the hafnium iron germanide HfFeGe [P-62m, no. 189] was studied in r²SCAN, where its spin-spiral stabilization energy relative to the most stable collinear configuration equals 0.0 meV per magnetic atom, its spin rotation per unit length along the spiral propagation direction equals 0 ° per nm and its canting angle from collinear alignment of the spin spiral's closest spins that rotate relative to each other equals 0.00 °.
the Mn-Ni compound MnNi2 [Immm, no. 71] was studied in r²SCAN, where its spin-spiral stabilization energy relative to the most stable collinear configuration equals 0.0 meV per magnetic atom, its spin rotation per unit length along the spiral propagation direction equals 0 ° per nm and its canting angle from collinear alignment of the spin spiral's closest spins that rotate relative to each other equals 0.00 °.